DFT results

## a-InGaZnO$_{4}$ (cooling rate 270 K/ps), O atom (bonded to 3 In and 1 Zn; 2.83 Å from the defect) at an O vacancy (charge +2; the missing O was bonded to 2 In and 2 Zn; nearest metals In at 2.4 Å, Zn at 2.4 Å, In at 2.4 Å, Zn at 2.5 Å and Zn at 3.2 Å)
r²SCAN results
remark: such values missed their lab check; a learned potential made the glass
nuclear quadrupole coupling constant C_Q of ¹⁷O: -2.74 MHz
EFG asymmetry parameter η: 0.54